When R3m-phase InGaZnO$_{4}$ doped on the Zn site at Zr/(Zr + Zn) = 25 at.% (3.1×10²¹ Zr atoms/cm³) (gallium and zinc occupying different crystal layers, neutral dopant superlattice, r2SCAN cell parameters of the undoped host, SOC excluded) is calculated with r2SCAN (remark: not checked against measurements; the valence band edge is ill-defined), the mean energy of the second-lowest Zr d level in the conduction band (above the valence band edge) is 4.83 eV, the bottom of the second-lowest Zr d level in the conduction band (above the valence band edge) is 4.58 eV, the top of the second-lowest Zr d level in the conduction band (above the valence band edge) is 5.05 eV, the filling of the second-lowest Zr d level in the conduction band is 0.0 % and the share on Zr of the second-lowest Zr d level in the conduction band is 62 %.